Simulation summary

## Y₄AlCl₅ [C2/m, #12]
r2SCAN+D3(BJ)-ATM results
cell volume per atom: 27 Å3/atom

## CaHfO₃(11-20) surface [R-3, #148], 5.5 Å thin film
r2SCAN meta-GGA results
surface formation energy: 1.3 J/m²

## pyrite-type SnN₂(001) surface, 5.1 Å thin film
HSE06 hybrid DFT results
VBM depth below vacuum: 4.6 eV

## Co2B2O5 [P-1], Cd substituting for Co (site 2 of 2), 1 in 8
DFT (PBEsol) results
remark: doubtful
calculated largest energy gap near the Fermi level: 0.625 eV

## CuNb₂Se₆ [C2/m, #12]
HSE06+D3(BJ) results
calculated energy gap: 0.0 eV

## TiTaNi2Si2 [Amm2], neutral Si vacancy (14-fold site), 24-atom cell
r2SCAN meta-GGA results
avg. 1NN radial relaxation around the defect (+ outward, − inward): 0.006 Å
displacement d_max of the most displaced host atom: 0.231 Å

## Y₅Zn₂Bi [I4/mcm, #140], In replacing Zn, 1 of 8 replaced
HSE06 hybrid DFT results
DOS near EF (about ±0.4 eV): 0.643 states/eV per atom

## Ti₃Nb₂Al₂(10-11) surface [R-3m, #166], 7.6 Å thin film
DFT-LDA results
DOS near EF (about ±0.2 eV): 1.383 states/eV per atom

## Pd₃S [Cmcm, #63], Mo replacing Pd (10-fold site), 1 of 24 replaced
optB88-vdW results
DOS near EF (about ±0.4 eV): 0.588 states/eV per atom

## Y2SnC [P63/mmc], (10-10) surface, 6.2 Å film
HSE06 hybrid DFT results
DOS near EF (about ±0.2 eV): 0.632 states/eV per atom

## Hf₃ZrC₂Sn₂ [P3m1, #156]
DFT (PBEsol) results
c33: 265.8 GPa
c44: 102.6 GPa
νH: 0.234
longitudinal sound speed in the polycrystalline material: 5.034 km s⁻¹
transverse sound velocity vt of the polycrystalline aggregate: 2.967 km s⁻¹
Debye temperature from elastic constants: 379.9 K

## MnFeIr₂Co₂Ga₂ [P-4m2, #115], Ti replacing Mn, 1 of 4 replaced
r2SCAN meta-GGA results
substitution energy E_sub: -1.4 eV

## Ag6Zn6Sn [C2/m], neutral Ag vacancy (site 1 of 3), 26-atom cell
SCAN+rVV10 results
DOS near EF (about ±0.4 eV): 0.275 states/eV per atom

## bcc V(111) surface, 7.7 Å thin film
HSE06 hybrid DFT results
calculated energy gap: 0.0 eV
lab value: bulk V (Im-3m): band gap = 0 eV (a metal, no gap)

## TiZn₃ [P6₃/mmc, #194]
DFT (PBEsol) results
DOS near EF (about ±0.2 eV): 0.496 states/eV per atom

## Zn₃Mo₂O₉ [P2₁/m, #11]
DFT (PBEsol) results
calculated largest energy gap near the Fermi level: 2.895 eV
calculated HOMO-LUMO gap: 2.895 eV

## K₂IrF₆ [P-3m1, #164], neutral vacancy on the F sublattice, 27-atom host supercell
DFT (PBEsol) results
DOS near EF (about ±0.4 eV): 0.573 states/eV per atom
spin polarisation in the vicinity of the Fermi level: -42.25 %
total spin moment per cell: 2 μ_B
maximum local spin moment: 0.445 μ_B

## Ba₅CrN₅ [C2/m, #12], Si replacing N (site 1 of 3), 1 of 20 replaced
DFT-LDA results
remark: doubtful: it includes the strain energy of another functional's geometry
substitution energy E_sub: 2.8 eV

## In₂GeSTe₂(11-20) surface [P3m1, #156], 4.1 Å thin film
DFT (PBEsol) results
E_vac − E_CBM: 4.3 eV

## CaZn2P2 [P-3m1], neutral Zn vacancy, 30-atom cell, from the pure elements
r2SCAN meta-GGA results
defect formation enthalpy ΔHf: 2.5 eV

## Hf₂Ge [I4/mcm, #140]
optB88-vdW results
DOS near EF (about ±0.4 eV): 0.447 states/eV per atom

## Fe11Ni2Co2Pt [Pmmm], far pair
r2SCAN meta-GGA results
DOS near EF (about ±0.4 eV): 0.662 states/eV per atom
spin polarisation in the vicinity of the Fermi level: -58.25 %
total spin moment per cell: 37.74 μ_B
maximum local spin moment: 3.083 μ_B

## 4Hc-TaSe₂, Sn replacing Ta (site 1 of 2), 1 of 12 replaced
HSE06+D3(BJ) results
remark: doubtful: it includes the strain energy of another functional's geometry
substitution energy E_sub: 3.7 eV

## BaLaAu₄(11-20) surface [P6/mmm, #191], 7.1 Å thin film
SOGGA results
remark: doubtful
DOS near EF (about ±0.2 eV): 0.488 states/eV per atom